Calculated properties

At the DFT-PBEsol level, monoclinic Tl2HSeBr in P21/m shows an average electronic part of the relative permittivity of 7.831 and a mean long-wavelength refractive index of 2.798. According to PBEsol+D3(BJ)-ATM, monoclinic Mg4Se3Te in Cm (+1% strain along [010], no Poisson relaxation) has an average electronic part of the relative permittivity of 5.027 and a mean long-wavelength refractive index of 2.242. According to r2SCAN+D3(BJ)-ATM, orthorhombic Sr4SSe3 in Pmmm has an average electronic part of the relative permittivity of 4.616 and a mean long-wavelength refractive index of 2.148. According to DFT-PBEsol, tetragonal Ba4H4AtCl3 in I4mm has an average electronic part of the relative permittivity of 4.123, a mean long-wavelength refractive index of 2.030 and a refractive index difference ne − no of -0.021.